DFT results

## gas-phase dissociation Pt(OH)(hfac)⁺ → Pt(hfac)⁺ + OH, hfac: hexafluoroacetylacetonato
ωB97M-V//ωB97X-D3(BJ) results
remark: not checked against measurements
dissociation energy D_0: 2.77 eV

## gas-phase dissociation BH(tBu)2⁺ → B(tBu)2⁺ + H
ωB97M-V//ωB97X-D3(BJ) results
remark: not checked against measurements
dissociation energy D_0: 1.01 eV

## gas-phase dissociation Sc(iPr)Cl2⁺ (rearranged) → ScCl2 + iPr⁺
ωB97M-V//ωB97X-D3(BJ) results
remark: not checked against measurements; unsure, as CCSD(T) disagrees
dissociation energy D_0: 1.89 eV

## the gas-phase dissociation W(vtms)(CO)4⁺ (rearranged) → W(CO)4 + SiMe3(vinyl)⁺, vtms: vinyltrimethylsilane
ωB97M-V//ωB97X-D3(BJ) results
remark: not checked against measurements
dissociation energy D_0: 4.19 eV

## gas-phase dissociation Y(NH2)(OiPr)2⁺ → Y(OiPr)2⁺ + NH2
ωB97M-V//ωB97X-D3(BJ) results
remark: not checked against measurements
dissociation energy D_0: 1.44 eV

## gas-phase dissociation VH(OEt)3⁻ → V(OEt)3⁻ + H
ωB97M-V//ωB97X-D3(BJ) results
remark: not checked against measurements
dissociation energy D_0: 2.89 eV

## gas-phase dissociation Ge(hmds)(OH)⁺ → Ge(hmds)⁺ + OH, hmds: bis(trimethylsilyl)amido
ωB97M-V//ωB97X-D3(BJ) results
remark: not checked against measurements
dissociation energy D_0: 1.94 eV

## gas-phase dissociation AsH(OiPr)2⁺ → AsH(OiPr)⁺ + OiPr
ωB97M-V//ωB97X-D3(BJ) results
remark: not checked against measurements
dissociation energy D_0: 2.22 eV

## gas-phase dissociation Ru(NH2)(hfac)(CO)2⁻ → Ru(NH2)(CO)2⁻ + hfac, hfac: hexafluoroacetylacetonato
ωB97M-V//ωB97X-D3(BJ) results
remark: not checked against measurements
dissociation energy D_0: 3.77 eV

## gas-phase dissociation Ru(vtms)(CO)4⁺ → Ru(CO)4⁺ + SiMe3(vinyl), vtms: vinyltrimethylsilane
ωB97M-V//ωB97X-D3(BJ) results
remark: not checked against measurements; far from the other functionals
dissociation energy D_0: 1.31 eV

## gas-phase dissociation WCl4(OiPr)2⁺ → WCl3(OiPr)2⁺ + Cl
ωB97M-V//ωB97X-D3(BJ) results
remark: not checked against measurements; the ion is at best metastable
dissociation energy D_0: 0.57 eV

## gas-phase dissociation ScCl3(thf)⁺ → ScCl2(thf) + Cl⁺, thf: tetrahydrofuran
ωB97M-V//ωB97X-D3(BJ) results
remark: not checked against measurements
dissociation energy D_0: 8.39 eV

## gas-phase dissociation V(vinyl)4⁻ → V(vinyl)3 + C2H3⁻
ωB97M-V//ωB97X-D3(BJ) results
remark: not checked against measurements
dissociation energy D_0: 3.62 eV

## gas-phase dissociation WCl5(OtBu)⁺ → WCl5⁺ + OtBu
ωB97M-V//ωB97X-D3(BJ) results
remark: not checked against measurements; the ion is at best metastable
dissociation energy D_0: 2.18 eV

## gas-phase dissociation MnCp(CO)(SMe2)⁺ → MnCp(CO) + Me2S⁺
ωB97M-V//ωB97X-D3(BJ) results
remark: not checked against measurements; a ground state's spin is unsure
dissociation energy D_0: 3.77 eV

## gas-phase dissociation TeCl(OtBu)⁺ → TeCl⁺ + OtBu
ωB97M-V//ωB97X-D3(BJ) results
remark: not checked against measurements
dissociation energy D_0: 3.06 eV